DFT results

Calculations on Si substituting for Ge (5-fold site) in CaPdPtGe2 (Cmme) (1 in 12) with r2SCAN+SOC (remark: doubtful: it includes the strain energy of another functional's geometry) yield an energy of substitution of -0.3 eV.

Calculations on Cd substituting for In in HgIn2PbCl4 (C2/m) (1 in 6) with PBEsol yield an energy of substitution of 0.5 eV.